Simulation summary

formula	space group	theory	remark	result	lab value
AlCu5Pd6	Cmmm, orthorhombic	r2SCAN	-	worst-axis ρ0λ 14.8 ×10⁻¹⁶ Ω m²	-
W3Rh5	Amm2	r2SCAN	-	shear elastic modulus 156 GPa; E 401 GPa; Poisson's ratio ν 0.29; ρ 15.4 g/cm3; hydrostatic bulk modulus 311 GPa; Ranganathan–Ostoja-Starzewski anisotropy index 0.08	-
CaCe(CO3)2F	C2/c	r²SCAN+U	-	distance to the convex hull 0.0 meV atom⁻¹; ρ 3.98 g/cm3	density 3.92 g/cm³ (synchysite)
In11Ba	I41/amd, tetragonal	r2SCAN	-	5p-projected electron count per Ba site in the occupied bands 6.0; EF-referenced center of mass of the occupied Ba 5p partial DOS -14.60 eV; 5s-projected electron count per In site in the occupied bands 1.3; EF-referenced center of mass of the occupied In 5s partial DOS -4.91 eV; 5p-projected electron count per In site in the occupied bands 1.9; EF-referenced center of mass of the occupied In 5p partial DOS -3.34 eV	-
Pd5CeGe3	Pnma, orthorhombic	r2SCAN	-	Bader volume averaged over Ce sites 20.3 Å³; Bader volume averaged over Pd sites 17.6 Å³; Bader volume averaged over Ge sites 15.2 Å³	-
SnAgPd	P4/nmm, tetragonal	r2SCAN	-	imaginary part of the interband dielectric function at 0.5 eV 60; imaginary part of the interband dielectric function at 0.75 eV 20; imaginary part of the interband dielectric function at 1 eV 19; imaginary part of the interband dielectric function at 1.25 eV 22; imaginary part of the interband dielectric function at 1.5 eV 18; imaginary part of the interband dielectric function at 2 eV 10	-
Bi5AgS8	F-43m, cubic	r²SCAN+rVV10	-	11 component of the elastic stiffness tensor in Voigt notation 67.8 GPa; 12 component of the elastic stiffness tensor in Voigt notation 53.1 GPa; 44 component of the elastic stiffness tensor in Voigt notation 8.7 GPa	-
Ti2V5W5	P3m1	r2SCAN	-	computed electronic band gap Eg with SOC included 0.00 eV	-
AlLiNa2F6	P21/c, monoclinic	r2SCAN	-	11 component of the elastic stiffness tensor in Voigt notation 114 GPa; 12 component of the elastic stiffness tensor in Voigt notation 36.8 GPa; 13 component of the elastic stiffness tensor in Voigt notation 45.1 GPa; 22 component of the elastic stiffness tensor in Voigt notation 114 GPa; 23 component of the elastic stiffness tensor in Voigt notation 47.5 GPa; 33 component of the elastic stiffness tensor in Voigt notation 107 GPa	-
LiNO3	R-3c	r2SCAN	-	11 component of the elastic stiffness tensor in Voigt notation 111 GPa; 12 component of the elastic stiffness tensor in Voigt notation 30.5 GPa; 13 component of the elastic stiffness tensor in Voigt notation 17.2 GPa; 33 component of the elastic stiffness tensor in Voigt notation 76.2 GPa; 44 component of the elastic stiffness tensor in Voigt notation 22.6 GPa; 14 component of the elastic stiffness tensor in Voigt notation 4.5 GPa	-
NiTa2Si	Amm2, orthorhombic	r2SCAN	-	electronic DOS at the Fermi energy 0.69 per eV per atom	-
Pd2Pt3Al2	C2/m	r2SCAN	-	Bader volume averaged over Pd sites 17.7 Å³; Bader volume averaged over Pt sites 19.3 Å³; Bader volume averaged over Al sites 5.4 Å³	-
Np2NaRbBr8	P-1, triclinic	r²SCAN+rVV10	-	volume 36 Å3/atom	-
AcAg2	P6/mmm	r2SCAN	-	C_abs/V of a small sphere in water (400–700 nm) 42 μm²/μm³; C_abs/V of a small sphere in water (700–1350 nm) 3.1 μm²/μm³	-
AgPN2	I-42d, tetragonal	r2SCAN	-	average electron effective mass 0.49 mₑ	-
ThKCl5	C2/c, monoclinic	r²SCAN+rVV10	-	distance to the convex hull 117 meV atom⁻¹; E_coh per atom 4.41 eV atom⁻¹; ρ 3.22 g/cm3; formation energy per atom including spin-orbit coupling -2.430 eV atom⁻¹	-
NpSr2Rb3S6	C2/m, monoclinic	HSE06	-	computed band gap 2.0 eV	-
Pd5InAs	P4/mmm	r2SCAN	-	imaginary part of the interband dielectric function at 0.5 eV 29; imaginary part of the interband dielectric function at 0.75 eV 41; imaginary part of the interband dielectric function at 1 eV 76; imaginary part of the interband dielectric function at 1.25 eV 46; imaginary part of the interband dielectric function at 1.5 eV 34; imaginary part of the interband dielectric function at 2 eV 27	-
AuPd4Nb	C2/m, monoclinic	r2SCAN	metallic, and in good metals electrons carry most of the heat	K/μ 3.39; longitudinal wave velocity 4.66 km s⁻¹; transverse sound velocity 2.14 km s⁻¹; average sound speed v_avg 2.41 km s⁻¹; Debye temperature 288 K; minimum lattice thermal conductivity κ_min 0.80 W m⁻¹ K⁻¹	-
CaTa2Rh3	P4/mmm	r2SCAN	-	partial DOS of Ca 3d states at EF per eV and Ca atom 0.31; partial DOS of Ta 5d states at EF per eV and Ta atom 1.22; partial DOS of Rh 4d states at EF per eV and Rh atom 0.64	-
Th3Ge2	P4/mbm, tetragonal	r2SCAN	-	partial DOS of Th 6d states at EF per eV and Th atom 0.92; partial DOS of Th 5f states at EF per eV and Th atom 0.25; partial DOS of Ge 4s states at EF per eV and Ge atom 0.017; partial DOS of Ge 4p states at EF per eV and Ge atom 0.14	-
AgBaLiAs2	I-4m2, tetragonal	r2SCAN	-	electronic DOS at the Fermi energy 0.11 per eV per atom	-
RuMnTa2	P4/mmm, tetragonal	r2SCAN	-	absolute value of eQV_zz/h at the manganese nucleus 10.9 MHz; highest pure quadrupole resonance frequency of manganese 3.26 MHz; principal EFG component Vzz at the Ru site 3.78 ×10²¹ V/m²; Ru-site field-gradient asymmetry parameter 0.00; absolute value of eQV_zz/h at the ruthenium nucleus 42.1 MHz; highest pure quadrupole resonance frequency of ruthenium 12.6 MHz	-
AcRb3Sb2Se6	C2/m, monoclinic	r²SCAN+rVV10	-	enthalpy of formation -1.2 eV atom⁻¹	-
In2ZnSc	Ama2, orthorhombic	r2SCAN	-	volume 21 Å3/atom	-
Sc2Pd2Bi	P4/mbm	r2SCAN	-	11 component of the elastic stiffness tensor in Voigt notation 147 GPa; 12 component of the elastic stiffness tensor in Voigt notation 83.2 GPa; 13 component of the elastic stiffness tensor in Voigt notation 76.9 GPa; 33 component of the elastic stiffness tensor in Voigt notation 141 GPa; 44 component of the elastic stiffness tensor in Voigt notation 33.7 GPa; 66 component of the elastic stiffness tensor in Voigt notation 31.3 GPa	-
Cs2CaCe2S6	C2/m	HSE06	-	computed band gap 2.5 eV	-
UHSeI	R3m, rhombohedral	r²SCAN+rVV10	-	principal EFG component Vzz at the I site 3.00 ×10²¹ V/m²; I-site field-gradient asymmetry parameter 0.00; absolute value of eQV_zz/h at the iodine nucleus 49.9 MHz; highest pure quadrupole resonance frequency of iodine 15.0 MHz	-
strontium manganate(VI)	P21/c, monoclinic	r²SCAN+U	-	volume 14 Å3/atom	-
Cs2Mg(H2P2O7)2·2H2O	P-1	HSE06	-	computed minimum direct band gap 7.32 eV; computed electronic band gap Eg with SOC included 7.30 eV	-
SnRh4La2Sb3	P-4m2, tetragonal	r2SCAN	-	bulk modulus B0 123 GPa	-
C6H10N18O4	P21/c, monoclinic	r²SCAN+rVV10 shifted to the HSE06 gap	-	static refractive index n(0) 1.83; clamped-ion dielectric permittivity ε(∞) 3.36; index of refraction at 589 nm 1.92; birefringence in the long-wavelength limit 0.180; birefringence at 589 nm 0.218; Abbe's number 9.8	-